Calculated properties

| crystal | symmetry | theory | remark | mean electron mass [electron masses] |
|---|---|---|---|---|
| Sn$_{3}$S$_{2}$Se$_{4}$ | No. 8 | DFT (LDA) | - | 0.26 |
| ScZr$_{2}$TaO$_{8}$ | No. 82 | DFT-PBE | doubtful | 1.68 |
| In$_{2}$Hf$_{2}$O$_{7}$ | No. 12 | AM05 | - | 0.48 |
| BaSrZr$_{2}$O$_{6}$ | No. 38 | AM05 | - | 0.53 |
| Na$_{2}$K$_{2}$H$_{3}$Cl | No. 139 | DFT-PBEsol | - | 0.56 |
| NaScSTe | R3m | DFT (LDA) | - | 0.59 |
| Si$_{3}$GeSn$_{2}$ | No. 119 | GLLB-SC | - | 0.11 |
| InAlZnO$_{4}$ | No. 8 | DFT-PBE | - | 0.25 |